Calculated properties

* monoclinic Sc6Sb2PS3 in C2/m: DFT (PBEsol) enthalpy of formation -1.56 eV atom⁻¹
* tetragonal Mo2AlSb3 in P-4m2: DFT (PBEsol) enthalpy of formation 0.03 eV atom⁻¹
* InNbO4 in P2/c: MS-B86bl (remark: doubtful: it includes the strain energy of another functional's geometry) enthalpy of formation -2.13 eV atom⁻¹
* monoclinic Y3LuGa4 in Cm: HSE06 hybrid DFT enthalpy of formation -0.75 eV atom⁻¹
* triclinic ordered Ga2Te1.5Se1.5 in P1: OFR2 enthalpy of formation -0.48 eV atom⁻¹
* trigonal ScCu2YO4 in P-3m1: r2SCAN+D3(BJ)-ATM enthalpy of formation -2.57 eV atom⁻¹
* monoclinic Pd2Cu3 in C2/m: DFT (PBEsol) enthalpy of formation -0.09 eV atom⁻¹
* vacancy-ordered double perovskite cesium hexabromozirconate: rev-vdW-DF2 enthalpy of formation -2.04 eV atom⁻¹; vs measured: formation enthalpy -1665 kJ/mol (298 K)
* tetragonal SrLa2Ag in P4mm: PBEsol+D3(BJ) enthalpy of formation -0.05 eV atom⁻¹
* La2Ru4SiGe3N2 in Amm2: PET-OMat-S (machine-learned potential) enthalpy of formation -0.57 eV atom⁻¹
* tetragonal NiPtCu8 in P4/m: r2SCAN meta-GGA enthalpy of formation -0.04 eV atom⁻¹
* cubic Ru7Pd in Im-3m: r2SCAN meta-GGA enthalpy of formation 0.65 eV atom⁻¹
* trigonal B3Al3P2Sb4 in P3m1: HSE06 hybrid DFT enthalpy of formation 0.22 eV atom⁻¹
* rhombohedral Cd2Fe3Si in R-3m: rSCAN (remark: doubtful: it includes the strain energy of another functional's geometry) enthalpy of formation 0.09 eV atom⁻¹
* tetragonal Ir4Pd2In5Ga in I4/mmm: DFT (PBEsol) enthalpy of formation -0.25 eV atom⁻¹
* LuAlTa2O8 in P2/m: DFT (PBEsol) enthalpy of formation -3.05 eV atom⁻¹
* monoclinic CsInS2 in C2/c: vdW-DF-cx (remark: doubtful: it includes the strain energy of another functional's geometry) enthalpy of formation -1.03 eV atom⁻¹
* CaMg3Ta2N6 in P1: PET-OMat-S (machine-learned potential) enthalpy of formation -1.16 eV atom⁻¹
* monoclinic Mg2Zn2OTe3 in Cm: DFT (PBEsol) enthalpy of formation -0.81 eV atom⁻¹
* rhombohedral ordered Ba0.8Sr0.2Te in R-3m: r2SCAN meta-GGA enthalpy of formation -2.10 eV atom⁻¹
* tetragonal Cu3AgCl4 in I-42m: MACE-MPA-0 (machine-learned potential) enthalpy of formation -0.50 eV atom⁻¹
* tetragonal ordered GaP0.8As0.2 in I-4m2: r2SCAN meta-GGA enthalpy of formation -0.51 eV atom⁻¹
* orthorhombic ordered Zn0.5Cd0.5At2 in P2221, (2,2) superlattice: LAK (remark: doubtful: it includes the strain energy of another functional's geometry) enthalpy of formation -0.86 eV atom⁻¹
* ZrTiV10 in C2/m: r2SCAN+SOC enthalpy of formation 0.11 eV atom⁻¹
* orthorhombic ZrTiPbO2 in Cmcm: TM (remark: doubtful) enthalpy of formation -2.02 eV atom⁻¹
* Ni2CuPb in I4/mmm: r2SCAN meta-GGA enthalpy of formation 0.18 eV atom⁻¹
* tetragonal MgSc2ZrO in P4/mmm: DFT (PBEsol) enthalpy of formation -1.24 eV atom⁻¹
* orthorhombic Zn2AlNO2 in Cmc21: MS1 enthalpy of formation -1.52 eV atom⁻¹
* monoclinic Cs2KInCl4 in P2/m: DFT-LDA enthalpy of formation -1.80 eV atom⁻¹
* monoclinic ordered GaSe0.5S0.5 in C2/m: rVV10 enthalpy of formation -0.64 eV atom⁻¹
* tetragonal Co6CuRuAl4 in I4mm: HSE06 hybrid DFT (remark: doubtful: it relaxed to a cell whose proportions differ from the given one's by over 8%) enthalpy of formation -0.36 eV atom⁻¹
* MgCd2Zn2Se5 in I-4m2: DFT (PBEsol) enthalpy of formation -0.72 eV atom⁻¹